Calculated properties

tetragonal K2SBr5Cl (space group I4mm) by MS0 (remark: doubtful: the cell and its end members may not have kept one structure) -> ΔE_mix vs. Fm-3m K2SCl6 and Fm-3m K2SBr6 3.243 meV per atom